According to DFT (PBEsol), AlMn2Cr(110) surface [P4/mmm, #123] (slab thickness = 4.0 Å) (remark: doubtful) has a density of states within about 0.2 eV of the Fermi level of 0.647 states/eV per atom, a spin polarisation near the Fermi level of -12.57 % and a largest spin moment on one atom of 2.281 μB. At the DD-r2SCANH level, a bromine substitutional on fluorine (site 1 of 2) in TaAgF6 [P4_2/mcm, #132] (site fraction 1/24) shows a computed widest gap near the Fermi level of 6.523 eV and a computed gap between filled and empty levels of 6.523 eV. At the r2SCAN meta-GGA level, KNa2VSe4 [I-42m] shows a volume of 29.3 Å³/atom. At the HSE06 hybrid DFT level, the (001) surface of cotunnite PbCl2 [Pnma] (5.0 Å film) shows a computed smallest direct gap of 3.564 eV. As measured, bulk PbCl2 (orthorhombic, Pnma) has a band gap of 4.86 eV (5 K, from n=1 and n=2 excitons, assumed hydrogenic, exciton series).